Calculated properties

| Compound | System | Functional | Remark | Result |
|---|---|---|---|---|
| clean Ge(100)-p(2×2) (buckled dimers) + 6.3 HF/nm² | recoil ejection of HF from the surface, HF given 1.415 eV along the outward surface normal as one unit, without covalent bonds to the substrate, F the outermost atom, 1.28 nm² cell, T = 0 K, one MD run | r²SCAN molecular dynamics | may be off, as the trajectory didn't conserve energy well | magnetic moment summed over the atomic spheres of the HF at 136.3 fs 0.00 μ_B; magnetic moment summed over the atomic spheres of the HF at 163.3 fs 0.00 μ_B; magnetic moment summed over the atomic spheres of the HF at 191.8 fs 0.00 μ_B |
| α-cristobalite SiO2(101) slab with F coverage 4.9 nm⁻² and 4.9 nm⁻² of additional HF | recoil ejection of HF from the surface, 1.106 eV recoil of HF as a whole along the outward surface normal, no covalent bonds to the surface, F 1.21 Å below the highest atom, 1.63 nm² cell, 0 K, single trajectory | r²SCAN molecular dynamics | may be off, as the trajectory didn't conserve energy well | magnetic moment summed over the atomic spheres of the HF at 154.3 fs 0.00 μ_B |